DFT results

crystal	symmetry	functional	magnetic moment [μB per atom]
orthorhombic Rb2F3	Cmc2_1	r2SCAN meta-GGA	0.20